RPBE//rev-vdW-DF2 run on the reaction CCCHO* → CCCO* + H* on Ru(10-15) finished: transition-state energy relative to the adsorbed reactant = 0.46 eV